| Formula | Space group | Theory | Remark | ΔHf [eV atom⁻¹] |
|---|---|---|---|---|
| AlSc4N5 | Immm, #71 | r²SCAN+rVV10 | - | -2.05 |
| AlZr6SiC4 | P-6m2, #187 | DFT (PBE) | doubtful: it includes the strain energy of another functional's geometry | -0.85 |